First-principles data

Task: estimate the scalar-relativistic PBE0 result for a two-atom system of uncharged Ti and Ba in free space (pair energy minus the sum of the isolated-atom energies, lowest state found) (remark: not checked against measurements).
Answer: interatomic potential energy U(r) at r = 2.2 Å 0.610 eV, interatomic potential energy U(r) at r = 2.4 Å -0.219 eV and interatomic potential energy U(r) at r = 2.6 Å -0.565 eV

Q: What does scalar-relativistic ωB97M-V give for a two-atom system of uncharged Be and C in free space (pair energy minus the sum of the isolated-atom energies, lowest state found) (remark: not checked against measurements)?
A: The interatomic potential energy U(r) at r = 1.2 Å is 1.402 eV, the interatomic potential energy U(r) at r = 1.3 Å is -0.141 eV and the interatomic potential energy U(r) at r = 1.4 Å is -1.253 eV.

Task: estimate the scalar-relativistic CCSD(T) result for a two-atom system of uncharged F and Tl in free space (pair energy minus the sum of the isolated-atom energies, lowest state found) (remark: not checked against measurements).
Answer: interatomic potential energy U(r) at r = 0.6 Å 630.7 eV, interatomic potential energy U(r) at r = 0.7 Å 367.7 eV and interatomic potential energy U(r) at r = 0.8 Å 222.5 eV

Task: estimate the scalar-relativistic Hartree-Fock result for a two-atom system of uncharged Be and O in free space (pair energy minus the sum of the isolated-atom energies, lowest state found) (remark: not checked against measurements).
Answer: interatomic potential energy U(r) at r = 0.6 Å 64.65 eV, interatomic potential energy U(r) at r = 0.7 Å 37.31 eV, interatomic potential energy U(r) at r = 0.8 Å 20.36 eV, interatomic potential energy U(r) at r = 0.9 Å 9.361 eV, interatomic potential energy U(r) at r = 1 Å 3.162 eV and interatomic potential energy U(r) at r = 1.1 Å -0.016 eV

Task: estimate the scalar-relativistic LDA result for a two-atom system of uncharged B and Mg in free space (pair energy minus the sum of the isolated-atom energies, lowest state found) (remark: not checked against measurements).
Answer: interatomic potential energy U(r) at r = 2.2 Å -1.009 eV

Task: estimate the scalar-relativistic LDA result for a two-atom system of uncharged C and Mg in free space (pair energy minus the sum of the isolated-atom energies, lowest state found) (remark: not checked against measurements).
Answer: interatomic potential energy U(r) at r = 0.3 Å 802.6 eV, interatomic potential energy U(r) at r = 0.35 Å 566.2 eV, interatomic potential energy U(r) at r = 0.4 Å 405.3 eV, interatomic potential energy U(r) at r = 0.45 Å 294.1 eV, interatomic potential energy U(r) at r = 0.5 Å 216.7 eV and interatomic potential energy U(r) at r = 0.6 Å 123.2 eV

Q: What does scalar-relativistic Hartree-Fock give for a two-atom system of uncharged Be and N in free space (pair energy minus the sum of the isolated-atom energies, lowest state found) (remark: not checked against measurements)?
A: The interatomic potential energy U(r) at r = 0.05 Å is 5950.5 eV, the interatomic potential energy U(r) at r = 0.07 Å is 3833.2 eV, the interatomic potential energy U(r) at r = 0.1 Å is 2332.5 eV, the interatomic potential energy U(r) at r = 0.125 Å is 1670.7 eV, the interatomic potential energy U(r) at r = 0.15 Å is 1246.8 eV and the interatomic potential energy U(r) at r = 0.2 Å is 745.5 eV.

Q: What does scalar-relativistic Hartree-Fock give for a two-atom system of uncharged La and Au in free space (pair energy minus the sum of the isolated-atom energies, lowest state found) (remark: not checked against measurements)?
A: The interatomic potential energy U(r) at r = 1.5 Å is 38.97 eV, the interatomic potential energy U(r) at r = 1.6 Å is 25.76 eV, the interatomic potential energy U(r) at r = 1.8 Å is 11.21 eV, the interatomic potential energy U(r) at r = 2 Å is 4.695 eV, the interatomic potential energy U(r) at r = 2.2 Å is 1.391 eV and the interatomic potential energy U(r) at r = 2.4 Å is -0.279 eV.

Q: What does scalar-relativistic MP2 give for a two-atom system of uncharged Cu and Sn in free space (pair energy minus the sum of the isolated-atom energies, lowest state found) (remark: not checked against measurements)?
A: The interatomic potential energy U(r) at r = 0.8 Å is 411.1 eV, the interatomic potential energy U(r) at r = 0.9 Å is 259.3 eV, the interatomic potential energy U(r) at r = 1 Å is 162.5 eV, the interatomic potential energy U(r) at r = 1.1 Å is 100.0 eV, the interatomic potential energy U(r) at r = 1.2 Å is 61.74 eV and the interatomic potential energy U(r) at r = 1.3 Å is 38.28 eV.

Task: estimate the scalar-relativistic PBE0 result for a two-atom system of uncharged H and V in free space (pair energy minus the sum of the isolated-atom energies, lowest state found) (remark: not checked against measurements).
Answer: interatomic potential energy U(r) at r = 0.25 Å 380.2 eV, interatomic potential energy U(r) at r = 0.3 Å 258.4 eV, interatomic potential energy U(r) at r = 0.35 Å 179.3 eV, interatomic potential energy U(r) at r = 0.4 Å 126.6 eV, interatomic potential energy U(r) at r = 0.45 Å 90.97 eV and interatomic potential energy U(r) at r = 0.5 Å 66.52 eV

Task: estimate the scalar-relativistic LDA result for a two-atom system of uncharged K and Cd in free space (pair energy minus the sum of the isolated-atom energies, lowest state found) (remark: not checked against measurements).
Answer: interatomic potential energy U(r) at r = 1.2 Å 61.50 eV, interatomic potential energy U(r) at r = 1.3 Å 42.25 eV, interatomic potential energy U(r) at r = 1.4 Å 29.24 eV, interatomic potential energy U(r) at r = 1.5 Å 20.44 eV, interatomic potential energy U(r) at r = 1.6 Å 14.47 eV and interatomic potential energy U(r) at r = 1.8 Å 7.583 eV

Q: What does scalar-relativistic PBE0 give for a two-atom system of uncharged Mn and Hf in free space (pair energy minus the sum of the isolated-atom energies, lowest state found) (remark: not checked against measurements; lacks spin-orbit coupling, which matters here)?
A: The interatomic potential energy U(r) at r = 1.6 Å is 3.803 eV, the interatomic potential energy U(r) at r = 1.8 Å is 0.855 eV and the interatomic potential energy U(r) at r = 2 Å is -0.208 eV.

Q: What does scalar-relativistic CCSD(T) give for a two-atom system of uncharged Nb and Ru in free space (pair energy minus the sum of the isolated-atom energies, lowest state found) (remark: not checked against measurements)?
A: The interatomic potential energy U(r) at r = 0.45 Å is 3619.6 eV, the interatomic potential energy U(r) at r = 0.5 Å is 2613.4 eV, the interatomic potential energy U(r) at r = 0.6 Å is 1476.6 eV, the interatomic potential energy U(r) at r = 0.7 Å is 879.4 eV, the interatomic potential energy U(r) at r = 0.8 Å is 520.9 eV and the interatomic potential energy U(r) at r = 0.9 Å is 303.6 eV.

Q: What does scalar-relativistic LDA give for an isolated pair of neutral Ar and Rb atoms (lowest electronic state found, relative to the separate atoms) (remark: not checked against measurements)?
A: The interatomic potential energy U(r) at r = 1.8 Å is 9.594 eV, the interatomic potential energy U(r) at r = 2 Å is 4.811 eV, the interatomic potential energy U(r) at r = 2.2 Å is 2.319 eV, the interatomic potential energy U(r) at r = 2.4 Å is 1.069 eV, the interatomic potential energy U(r) at r = 2.6 Å is 0.464 eV and the interatomic potential energy U(r) at r = 2.8 Å is 0.184 eV.

Q: What does scalar-relativistic LDA give for a two-atom system of uncharged Ni and Sr in free space (pair energy minus the sum of the isolated-atom energies, lowest state found) (remark: not checked against measurements)?
A: The interatomic potential energy U(r) at r = 2 Å is -2.822 eV.

Task: estimate the scalar-relativistic LDA result for an isolated pair of neutral Na and Nb atoms (lowest electronic state found, relative to the separate atoms) (remark: not checked against measurements).
Answer: interatomic potential energy U(r) at r = 0.2 Å 8514.0 eV, interatomic potential energy U(r) at r = 0.25 Å 5285.3 eV, interatomic potential energy U(r) at r = 0.3 Å 3440.2 eV, interatomic potential energy U(r) at r = 0.35 Å 2348.2 eV, interatomic potential energy U(r) at r = 0.4 Å 1673.3 eV and interatomic potential energy U(r) at r = 0.45 Å 1231.4 eV

Q: What does scalar-relativistic Hartree-Fock give for a two-atom system of uncharged Se and Hg in free space (pair energy minus the sum of the isolated-atom energies, lowest state found) (remark: not checked against measurements)?
A: The interatomic potential energy U(r) at r = 2.4 Å is 0.381 eV.

Task: estimate the scalar-relativistic PBE0 result for an isolated pair of neutral Ge and Os atoms (lowest electronic state found, relative to the separate atoms) (remark: not checked against measurements; lacks spin-orbit coupling, which matters here).
Answer: interatomic potential energy U(r) at r = 1 Å 181.3 eV, interatomic potential energy U(r) at r = 1.1 Å 113.5 eV, interatomic potential energy U(r) at r = 1.2 Å 71.43 eV, interatomic potential energy U(r) at r = 1.3 Å 44.80 eV, interatomic potential energy U(r) at r = 1.4 Å 27.20 eV and interatomic potential energy U(r) at r = 1.5 Å 15.52 eV

Task: estimate the scalar-relativistic CCSD(T) result for a two-atom system of uncharged Ba and W in free space (pair energy minus the sum of the isolated-atom energies, lowest state found) (remark: not checked against measurements; lacks spin-orbit coupling, which matters here; less sure, as one determinant describes the pair poorly).
Answer: interatomic potential energy U(r) at r = 2 Å 2.951 eV, interatomic potential energy U(r) at r = 2.2 Å 0.688 eV, interatomic potential energy U(r) at r = 2.4 Å -0.285 eV and interatomic potential energy U(r) at r = 2.6 Å -0.606 eV

Task: estimate the scalar-relativistic LDA result for a single gas-phase pair of neutral Sb atoms (pair energy minus the sum of the isolated-atom energies, lowest state found) (remark: not checked against measurements).
Answer: interatomic potential energy U(r) at r = 1.4 Å 51.32 eV, interatomic potential energy U(r) at r = 1.5 Å 33.14 eV, interatomic potential energy U(r) at r = 1.6 Å 20.77 eV, interatomic potential energy U(r) at r = 1.8 Å 6.366 eV, interatomic potential energy U(r) at r = 2 Å -0.406 eV and interatomic potential energy U(r) at r = 2.2 Å -3.293 eV

Q: What does scalar-relativistic CCSD(T) give for a two-atom system of uncharged Mg and Hg in free space (pair energy minus the sum of the isolated-atom energies, lowest state found) (remark: not checked against measurements)?
A: The interatomic potential energy U(r) at r = 0.6 Å is 803.7 eV, the interatomic potential energy U(r) at r = 0.7 Å is 479.3 eV, the interatomic potential energy U(r) at r = 0.8 Å is 301.4 eV, the interatomic potential energy U(r) at r = 0.9 Å is 195.5 eV, the interatomic potential energy U(r) at r = 1 Å is 127.4 eV and the interatomic potential energy U(r) at r = 1.1 Å is 83.61 eV.

Q: What does scalar-relativistic CCSD(T) give for a two-atom system of uncharged O and Hg in free space (pair energy minus the sum of the isolated-atom energies, lowest state found) (remark: not checked against measurements)?
A: The interatomic potential energy U(r) at r = 1.1 Å is 41.60 eV, the interatomic potential energy U(r) at r = 1.2 Å is 24.62 eV, the interatomic potential energy U(r) at r = 1.3 Å is 14.12 eV, the interatomic potential energy U(r) at r = 1.4 Å is 7.741 eV, the interatomic potential energy U(r) at r = 1.5 Å is 3.962 eV and the interatomic potential energy U(r) at r = 1.6 Å is 1.808 eV.

Task: estimate the scalar-relativistic ωB97M-V result for a two-atom system of uncharged F and Rb in free space (pair energy minus the sum of the isolated-atom energies, lowest state found) (remark: not checked against measurements).
Answer: interatomic potential energy U(r) at r = 1.6 Å -0.192 eV and interatomic potential energy U(r) at r = 1.8 Å -3.341 eV

Q: What does scalar-relativistic MP2 give for an isolated pair of neutral F and Sn atoms (lowest electronic state found, relative to the separate atoms) (remark: not checked against measurements)?
A: The interatomic potential energy U(r) at r = 1.1 Å is 42.90 eV, the interatomic potential energy U(r) at r = 1.2 Å is 23.53 eV, the interatomic potential energy U(r) at r = 1.3 Å is 11.48 eV, the interatomic potential energy U(r) at r = 1.4 Å is 4.145 eV, the interatomic potential energy U(r) at r = 1.5 Å is -0.234 eV and the interatomic potential energy U(r) at r = 1.6 Å is -2.774 eV.

Q: What does scalar-relativistic CCSD(T) give for a two-atom system of uncharged Cd and Cs in free space (pair energy minus the sum of the isolated-atom energies, lowest state found) (remark: not checked against measurements)?
A: The interatomic potential energy U(r) at r = 2.8 Å is 1.195 eV, the interatomic potential energy U(r) at r = 3 Å is 0.697 eV, the interatomic potential energy U(r) at r = 3.25 Å is 0.327 eV, the interatomic potential energy U(r) at r = 3.5 Å is 0.128 eV and the interatomic potential energy U(r) at r = 3.75 Å is 0.027 eV.

Q: What does scalar-relativistic r²SCAN give for a two-atom system of uncharged O and Ne in free space (pair energy minus the sum of the isolated-atom energies, lowest state found) (remark: not checked against measurements)?
A: The interatomic potential energy U(r) at r = 1.3 Å is 4.741 eV, the interatomic potential energy U(r) at r = 1.4 Å is 3.784 eV, the interatomic potential energy U(r) at r = 1.5 Å is 2.977 eV, the interatomic potential energy U(r) at r = 1.6 Å is 1.912 eV, the interatomic potential energy U(r) at r = 1.8 Å is 0.770 eV and the interatomic potential energy U(r) at r = 2 Å is 0.294 eV.

Q: What does scalar-relativistic Hartree-Fock give for a two-atom system of uncharged Cd and La in free space (pair energy minus the sum of the isolated-atom energies, lowest state found) (remark: not checked against measurements)?
A: The interatomic potential energy U(r) at r = 0.35 Å is 9750.8 eV, the interatomic potential energy U(r) at r = 0.4 Å is 6815.2 eV, the interatomic potential energy U(r) at r = 0.45 Å is 4900.6 eV, the interatomic potential energy U(r) at r = 0.5 Å is 3609.5 eV, the interatomic potential energy U(r) at r = 0.6 Å is 2010.2 eV and the interatomic potential energy U(r) at r = 0.7 Å is 1185.2 eV.

Task: estimate the scalar-relativistic Hartree-Fock result for a two-atom system of uncharged Ca and La in free space (pair energy minus the sum of the isolated-atom energies, lowest state found) (remark: not checked against measurements).
Answer: interatomic potential energy U(r) at r = 2 Å 7.425 eV, interatomic potential energy U(r) at r = 2.2 Å 4.108 eV, interatomic potential energy U(r) at r = 2.4 Å 2.370 eV, interatomic potential energy U(r) at r = 2.6 Å 1.398 eV and interatomic potential energy U(r) at r = 2.8 Å 0.749 eV

Q: What does scalar-relativistic PBE0 give for a two-atom system of uncharged Na and Co in free space (pair energy minus the sum of the isolated-atom energies, lowest state found) (remark: not checked against measurements)?
A: The interatomic potential energy U(r) at r = 0.45 Å is 799.3 eV, the interatomic potential energy U(r) at r = 0.5 Å is 580.0 eV, the interatomic potential energy U(r) at r = 0.6 Å is 328.3 eV, the interatomic potential energy U(r) at r = 0.7 Å is 200.2 eV, the interatomic potential energy U(r) at r = 0.8 Å is 126.0 eV and the interatomic potential energy U(r) at r = 0.9 Å is 78.58 eV.

Q: What does scalar-relativistic r²SCAN give for a two-atom system of uncharged Sc and Nb in free space (pair energy minus the sum of the isolated-atom energies, lowest state found) (remark: not checked against measurements)?
A: The interatomic potential energy U(r) at r = 0.25 Å is 9067.8 eV, the interatomic potential energy U(r) at r = 0.3 Å is 6007.9 eV, the interatomic potential energy U(r) at r = 0.35 Å is 4118.7 eV, the interatomic potential energy U(r) at r = 0.4 Å is 2841.1 eV, the interatomic potential energy U(r) at r = 0.45 Å is 2032.3 eV and the interatomic potential energy U(r) at r = 0.5 Å is 1497.8 eV.

Q: What does scalar-relativistic CCSD(T) give for a two-atom system of uncharged H and Pd in free space (pair energy minus the sum of the isolated-atom energies, lowest state found) (remark: not checked against measurements)?
A: The interatomic potential energy U(r) at r = 1.2 Å is -1.044 eV and the interatomic potential energy U(r) at r = 1.3 Å is -1.921 eV.

Q: What does scalar-relativistic Hartree-Fock give for an isolated pair of neutral Br and Os atoms (lowest electronic state found, relative to the separate atoms) (remark: not checked against measurements; lacks spin-orbit coupling, which matters here)?
A: The interatomic potential energy U(r) at r = 1.8 Å is 4.543 eV, the interatomic potential energy U(r) at r = 2 Å is 0.473 eV and the interatomic potential energy U(r) at r = 2.2 Å is -1.550 eV.